DFT results

- Mg2VO4 (space group I41/amd): r²SCAN+U density 3.76 g/cm³, energy above competing phases 43 meV/atom [expt.: Mg2VO4 (spinel, Fd-3m): density 3.66 g/cm³ (X-ray density)]
- Li2Fe2MoO5 (space group P-1, #2): r²SCAN+U largest atomic moment 3.91 μB, magnetisation 1.08 T, lead of parallel spins over the best other order -82 meV per magnetic atom
- KLi2F3 (space group Immm, #71): hybrid DFT (HSE06) calculated least direct gap 9.53 eV
- Li4Ta2O7 (space group P4mm): DFT (r2SCAN) density 5.56 g/cm³, energy above competing phases 186 meV/atom, cohesive energy 5.85 eV/atom
- MgCuAu8 (space group P4/m, #83): DFT (r2SCAN) density 16.32 g/cm³, energy above competing phases 8 meV/atom, cohesive energy 3.47 eV/atom, states at Fermi level 0.27 per eV per atom
- NbNiGa (space group F-43m, #216): DFT (PBE) formation energy -0.37 eV per atom
- KCuTiI6 (space group R3, #146): r²SCAN+rVV10 volume 38.3 Å³ per atom
- NaV2O4 (space group C2/m, #12): DFT (PBE) largest atomic moment 1.03 μB, magnetisation 0.00 T, size of the spin polarisation at Fermi level 0.0 %, lead of parallel spins over the best other order -2 meV per magnetic atom